{"compound": "Hg2CdTe2S", "space_group": "#36", "method": "r2SCAN + SOC", "remark": "The undoped crystal's own electrons and holes change the coefficient by 10 μV/K or more up to 10¹⁸ per cm³ at 300 K, up to 10¹⁹ at 600 K and up to 10²⁰ at 900 K, and the second set's often at heavier doping and lower temperature too. Those values, of which some even have their sign reversed, hang on the gap, and on giving electrons and holes the same relaxation time. r2SCAN usually makes a gap too narrow. HSE06 gives these bands a gap of 0.47 eV", "intrinsic electron or hole concentration at 300 K [per cm³]": 1.6e+17, "intrinsic electron or hole concentration at 600 K [per cm³]": 1.4e+18, "intrinsic electron or hole concentration at 900 K [per cm³]": 4.5e+18}